Calculated properties

tetragonal SrTiN2(001) with a cubic CdS(100) overlayer; r2SCAN+rVV10 with HSE06 band edges; valence offset (film less substrate) -1.33 eV; conduction offset (film less substrate) -1.14 eV
LaOBr on BiOBr; r2SCAN+rVV10; binding energy 10.3 meV/Å²; spacing 3.49 Å; interface dipole -0.0181 eV
α-Mg3Sb2(10-11)/orthorhombic RuAs2(101); r2SCAN+rVV10; work of separation 1.22 J/m²; shortest distance across 2.66 Å; interface dipole -1.36 eV
R-3m Tl2O(0001) on Fm-3m SrO(100); r2SCAN+rVV10 with HSE06 band edges; valence offset (film less substrate) 0.186 eV; conduction offset (film less substrate) -3.63 eV
chalcopyrite-type CuPN2(100) with a trigonal SrMg2As2(0001) overlayer; r2SCAN+rVV10 with HSE06 band edges; valence offset (film less substrate) 0.376 eV; conduction offset (film less substrate) -1.05 eV
spinel MgSc2S4(100)/orthorhombic InPO4(011); r2SCAN+rVV10; work of separation 1.35 J/m²; shortest distance across 1.91 Å; interface dipole 0.826 eV
orthorhombic Ta3S2(010)/orthorhombic GeSe(001); r2SCAN+rVV10; shortest distance across 2.74 Å; interface dipole 0.333 eV
tetragonal AlInP2(112) [zincblende (110)]/monoclinic Cu2SiSe3(010); r2SCAN+rVV10; work of separation 1.60 J/m²; shortest distance across 2.21 Å; interface dipole -0.488 eV
InGaAs (12.5% In)/Al0.6875Ga0.3125As0.75Sb0.25 heterojunction grown on GaAs(001); HSE06 with spin–orbit coupling; electron barrier from the first layer into the second 0.348 eV; hole barrier from the first layer into the second -0.00973 eV; calculated first layer's gap 1.09 eV; calculated second layer's gap 1.43 eV
Li2CO3(001)/Ag(001) interface; r2SCAN+rVV10 (remark: this method failed a lab check: a work of adhesion's change between two substrates); work of separation 0.390 J/m²; work of adhesion (at most twice the metal's surface energy) 0.392 J/m²; contact angle 134 degrees
R-3c IrF3(11-20) on P42/mnm TiO2(100); r2SCAN+rVV10; work of separation 2.66 J/m²; shortest distance across 1.98 Å; interface dipole 1.03 eV
CuGaMg [Amm2]; r2SCAN meta-GGA; volume 15.5 Å³/atom
cubic SrHg(110)/tetragonal BaHfN2(001); r2SCAN+rVV10; shortest distance across 2.71 Å; interface dipole 1.84 eV
bcc Na(110)/monoclinic NbAs2(10-1), fit 3; r2SCAN+rVV10; work of separation 1.24 J/m²; shortest distance across 2.82 Å; contact potential -2.12 eV
Si/SiGe (40.625% Ge) heterojunction grown on Si(001); HSE06 with spin–orbit coupling; electron barrier from the first layer into the second 0.137 eV; hole barrier from the first layer into the second -0.429 eV; calculated first layer's gap 1.12 eV; calculated second layer's gap 0.831 eV
amorphous Ti0.6La0.4O1.54N0.17 on a 4H-SiC substrate; r2SCAN meta-GGA (remark: a learned potential made the glass); insulator density 4.78 g/cm³; insulator's optical permittivity 4.69
olivine-type Ca2GeO4(101)/hexagonal CdS(10-10); r2SCAN+rVV10; work of separation 1.02 J/m²; shortest distance across 2.21 Å; interface dipole -2.78 eV
tetragonal Ti5Si4(100) contact on hexagonal InGaO3(10-10); r2SCAN+rVV10 with HSE06 band edges (remark: this method failed a lab check: a barrier's change between two metals on one substrate); electron barrier 0.166 eV; hole barrier 3.13 eV
HfSSe on Mo0.25W0.75Te2; r2SCAN+rVV10 (remark: unreliable, as it has next to no gap); binding energy 15.8 meV/Å²; spacing 3.67 Å; interface dipole 0.153 eV
cubic Si(110) with a β-K2SO4(001) overlayer; r2SCAN+rVV10 with HSE06 band edges; valence offset (film less substrate) -4.07 eV; conduction offset (film less substrate) 2.40 eV
orthorhombic Cu2GeTe3(010)/cubic PbSe(100); r2SCAN+rVV10; shortest distance across 2.45 Å; interface dipole 0.532 eV
tetragonal CaO2(001) with an antifluorite Na2Te(110) overlayer; r2SCAN+rVV10 with HSE06 band edges; valence offset (film less substrate) 1.65 eV; conduction offset (film less substrate) -0.739 eV
cubic ScSe(100)/cubic GaN(110); r2SCAN+rVV10; shortest distance across 2.02 Å; interface dipole -1.08 eV
cubic RuAl(100)/rhombohedral KNdTe2(10-14); r2SCAN+rVV10; shortest distance across 2.63 Å; interface dipole 1.24 eV